Calculations on Sn₂Co₃Ni₃ [Pmm2, #25] with DFT-PBE yield a near-Fermi-level density of states (DOS, window half-width ≈ 0.2 eV) of 1.377 states/eV per atom, a spin polarization near the Fermi level of -62.01 % and a highest spin magnetic moment among all atomic sites of 1.287 μ_B.

With DFT-PBE, we obtain for Sr2HfNbO6 [P4/mmm] a near-Fermi-level density of states (DOS, window half-width ≈ 0.2 eV) of 0.229 states/eV per atom.

Calculations on VTiGe₂ [Cmmm, #65] (in the unit cell of TiNbGe₂) with revPBE yield a near-Fermi-level density of states (DOS, window half-width ≈ 0.2 eV) of 0.749 states/eV per atom and an average band velocity magnitude at EF of 2.894 10⁵ m/s.

With vdW-DF-cx, we obtain for BiSb₃SeTe₅ [Imm2, #44] (+0.75% equibiaxial strain in (001)) a near-Fermi-level density of states (DOS, window half-width ≈ 0.2 eV) of 0.573 states/eV per atom.

With DFT-r2SCAN, we obtain for CuNiRu [Fmm2, #42] a near-Fermi-level density of states (DOS, window half-width ≈ 0.2 eV) of 1.358 states/eV per atom and an average band velocity magnitude at EF of 2.747 10⁵ m/s.

With AM05, we obtain for AgNiMnGe [F-43m, #216] a near-Fermi-level density of states (DOS, window half-width ≈ 0.2 eV) of 0.457 states/eV per atom, an average band velocity magnitude at EF of 4.768 10⁵ m/s, a spin polarization near the Fermi level of 1.24 % and a highest spin magnetic moment among all atomic sites of 3.606 μ_B.

Calculations on antiperovskite AlSc₃C with DFT-r2SCAN (remark: doubtful) yield a near-Fermi-level density of states (DOS, window half-width ≈ 0.2 eV) of 0.129 states/eV per atom.

With optB86b-vdW, we obtain for InAu₂ [P6₃/mmc, #194] a near-Fermi-level density of states (DOS, window half-width ≈ 0.2 eV) of 0.276 states/eV per atom.

Calculations on HfZrSe2Te2 [P-3m1] with rSCAN yield a near-Fermi-level density of states (DOS, window half-width ≈ 0.2 eV) of 0.211 states/eV per atom.

Calculations on Ni3AgCuIn [P-6m2] (at 5 GPa) with DFT-PBEsol yield a near-Fermi-level density of states (DOS, window half-width ≈ 0.2 eV) of 0.619 states/eV per atom.

Calculations on AgCuIn4 [I422] (-3% biaxial strain in the (110) plane) with revPBE yield a near-Fermi-level density of states (DOS, window half-width ≈ 0.2 eV) of 0.344 states/eV per atom.

With rSCAN, we obtain for VPtSi [P6₃/mmc, #194] (-0.75% equibiaxial strain in (0001)) a near-Fermi-level density of states (DOS, window half-width ≈ 0.2 eV) of 0.605 states/eV per atom, a spin polarization near the Fermi level of 40.65 % and a highest spin magnetic moment among all atomic sites of 2.013 μ_B.

Calculations on rock-salt NbC [Fm-3m] (at 3 GPa) with RPBE yield a near-Fermi-level density of states (DOS, window half-width ≈ 0.2 eV) of 0.372 states/eV per atom and an average band velocity magnitude at EF of 8.007 10⁵ m/s.

With DFT (LDA), we obtain for PdCoFe₂ [Pmmm, #47] a near-Fermi-level density of states (DOS, window half-width ≈ 0.2 eV) of 1.065 states/eV per atom, an average band velocity magnitude at EF of 2.748 10⁵ m/s, a spin polarization near the Fermi level of -63.30 % and a highest spin magnetic moment among all atomic sites of 2.665 μ_B.

With RPBE, we obtain for MoZrN₂ [P-6m2, #187] (sheared by +1.5% between the [1-100] and [11-20] axes) a near-Fermi-level density of states (DOS, window half-width ≈ 0.2 eV) of 0.527 states/eV per atom.

With SCAN, we obtain for BaHfPBi [R3m, #160] a near-Fermi-level density of states (DOS, window half-width ≈ 0.2 eV) of 0.376 states/eV per atom and an average band velocity magnitude at EF of 5.326 10⁵ m/s.